Simulation summary

Task: estimate the rev-vdW-DF2 result for the band of the symmetric N-H stretch of NH2 bonded to Hf (the higher in wavenumber of 2 such; one mode per cell) at the reacting site after the step N-HfCl2(NH2)* + NH3 → N-HfCl(NH2)2* + HCl (earlier: HfCl4 binds at N-H and loses Cl as HCl, then NH3 replaces the grafted group's Cl with NH2, releasing HCl) on NH2/NH-terminated β-Si3N4(0001) (6.0 NH2 nm⁻², 6.0 NH nm⁻²) (A_cell = 1.5 nm²) (remark: such values missed their lab check in r2SCAN+rVV10; the product may have lower forms).
Answer: harmonic wavenumber 3387 cm-1

Q: What does r²SCAN+rVV10 give for an N dangling bond (backed by two Ga and one Al) near the interface of Si3N4 on the polar faces of Al0.25Ga0.75N (0.8 Å into the Al0.25Ga0.75N from interface 2, the N face, (000-1), of Al0.25Ga0.75N against Si3N4, total charge 0, reaction: N-H + H′2 → N-H′ + HH′) (remark: one path at one site in one model; not checked against measurements)?
A: The energy of the initial state relative to the neutral passivated site alone and H2 in the gas is 0.01 eV and the energy of the final state relative to the neutral passivated site alone and H2 in the gas is 0.01 eV.

Q: What does r²SCAN on HSE06 geometries give for Tc on Zn's site in wurtzite ZnO (P63mc) (charge +3, spin 1, about C3v symmetry, nucleus: Tc with 5 O at 1.83 to 2.11 Å, part of the defect and with the most spin) (remark: transition-metal guests' couplings missed their lab check; the orbital term is left out, and may be large)?
A: The isotropic ⁹⁹Tc hyperfine coupling a is -315 MHz and the axial ⁹⁹Tc hyperfine coupling b (A∥ = a + 2b) is 57.0 MHz.

Q: What does PBEsol ΔSCF on r²SCAN+rVV10 geometries give for a surface Zr atom (bonded to 6 O, and to O of the adsorbate; 1.3 Å below the adsorbate-free surface's top heavy atom) beside reacted SOCl2 (split into OS (on O and Zr), HCl (with H from the slab, on Zr) and Cl (on Zr)) on ZrO2(-111) (monoclinic, hydroxylated, bridging OH at 4.5 nm⁻²) (adsorption density 0.75 nm⁻²) (remark: its lab check passed, but had no case like this; other products may be lower; less sure for a transition metal in a compound)?
A: The core-level Zr 3d5/2 binding-energy shift (relative to the substrate's own line) is 0.32 eV.

Q: What does RPBE//r²SCAN+rVV10 give for the reaction O(surface) + H2S(g) → S(surface) + H2O(g) on initially bare α-quartz SiO2(0001), closed by siloxane bridges, after replacing 1.4 O per nm² by S (A = 1.44 nm² per surface cell) (remark: not checked against measurements)?
A: The mean reaction energy (from zero up to this coverage) is 1.63 eV and the mean reaction energy (from 0.7 per nm² up to this coverage) is 1.61 eV.

Q: What does ωB97M-V/SMD//B3LYP-D4 give for GeH(GeH3)(OH)-GeH3 + HF + H3O⁺ in water, Ge-Ge bond cleavage (cluster model of germanium) (associative route in 1 M pre-associated etchant with 3 extra explicit solvent waters) (remark: this method missed its lab check; in ωB97M-V/SMD it lies below a neighboring minimum, so is no barrier from that side)?
A: The Gibbs energy of the third transition state relative to the separated reactants (H transfer, 25 °C) is 137.4 kJ/mol.

Q: What does r²SCAN+rVV10//rev-vdW-DF2 give for the reaction Rh(CH2CHCHCH2)(Cp)* → Rh(cyclo[CCHCHCHCH])(CH2CHCHCH2)* + H* on Rh(211) precovered with 7.3 CO per nm² (lateral cell area: 1.78 nm²) (remark: the same calculation in rev-vdW-DF2 missed its lab check on clean surfaces' barriers; the slab's lower magnetic state isn't used)?
A: The activation barrier from the adsorbed reactant is 1.31 eV and the energy of the transition state relative to the gas-phase reactant is -2.31 eV.

Task: estimate the binary-encounter-Bethe (BEB) theory on G0W0 levels//ωB97X-D3(BJ) result for gaseous SiF2(OSiMe3) (name: difluoro(trimethylsiloxo)silicon) (remark: this method missed its lab check).
Answer: peak total electron-impact ionization cross section 18.4 Å²

Task: estimate the PBEsol ΔSCF on r²SCAN+rVV10 geometries result for a surface O atom (bonded to Hf, and to Sn of the adsorbate; accepting an H bond from O; level with the adsorbate-free surface's top heavy atom) beside the adsorbed product of the step O-H* + Sn(NMe2)4 → O-Sn(NMe2)3* + HNMe2 on hydroxylated monoclinic HfO2(-111), with 2.3 terminal OH and 2.3 bridging OH per nm² (coverage 0.76 per nm²) (remark: its lab check passed, but had no case like this; the product may have lower forms).
Answer: core-level O 1s binding energy (from the vacuum level of the adsorbate-free surface, calibrated to one measured line) 534.96 eV and core-level O 1s binding-energy shift (relative to the substrate's own line) -0.38 eV

Task: estimate the B3LYP-D4/C-PCM result for the second transition state of F⁻ attack on the HfO2 model cluster Hf(OH)F2-OHf(OH)3 in aqueous solution (Hf–O cleavage pathway) (3 further explicit waters, etchant at 1 mol/L, a path on which the metal first binds the new group; at this point: Hf-O breaks).
Answer: Hf-O distance (bond to the leaving group) 3.331 Å and magnitude of the imaginary frequency 66 cm-1

Q: What does r2SCAN give for calcium diffusion via vacancies in Au (gold) (Fm-3m, no. 225) (substituting for Au, as a complex with a vacant Au site) (remark: not checked against measurements)?
A: The migration barrier (in all three dimensions) is 0.42 eV, the top of the highest hop in which the guest moves (above the lowest guest-vacancy pair) is 0.30 eV and the solute-vacancy binding energy (positive if they attract) is 0.09 eV.

Q: What does rev-vdW-DF2 give for Al(CH3)3 adsorbed on Al-terminated Al3Ta(110) precovered with 8.6 Cl per nm² (lateral cell area: 1.4 nm²) (remark: the surface itself rearranges; the layer rearranges into a lower form than its reference; the layer has a lower arrangement that the search missed; may include a further rebuilding of the surface)?
A: The Al-C bond length within the adsorbate is 1.98 Å.

Q: What does LAK on r²SCAN geometries give for an O atom (bonded to 2 In and 1 Ga; 2.43 Å from the defect) at an O vacancy (charge +2; the missing O was bonded to 4 In; nearest metals In at 1.8 Å, In at 2.3 Å, In at 2.5 Å, In at 2.8 Å and Ga at 3.5 Å) in a-InGaO (In:Ga = 2:1) (remark: such values missed their lab check; a learned potential made the glass; includes a lasting rearrangement of the glass)?
A: The quadrupole coupling C_Q of ¹⁷O is 4.08 MHz.

Q: What does r2SCAN give for a complex of a fluorine interstitial and a silicon dopant on a gallium site in InGaZnO4 (IGZO) (P2/m, no. 10) (cation-ordered structure, total magnetic moment 1 μB for q = +1 and 0 μB for q = 0, metastable configuration at q = 0) (remark: the same atoms are lower as another defect; one charge would lose its carrier to a band; from an extrapolated curve; such values missed their lab check)?
A: The relaxation energy (charge +1, from the geometry of charge 0) is 0.57 eV.

Q: What does PBEsol ΔSCF on r²SCAN geometries give for a complex of interstitial oxygen and a hafnium dopant on a lanthanum site in A-type lanthanum(III) oxide (charge -1, atom: O with 1 Hf at 2.03 Å and 3 La at 2.49 to 2.58 Å, 2.0 Å from the defect) (remark: such values missed their lab check)?
A: The core-level O 1s binding-energy shift (relative to the same site in the perfect crystal) is 0.36 eV and the core-level O 1s binding-energy shift (relative to the mean over O's sites in the perfect crystal) is 0.48 eV.

Task: estimate the r2SCAN result for Cr_i migration in ZB indium(III) phosphide (path: the lowest for long-range travel, charge +1).
Answer: migration barrier 0.78 eV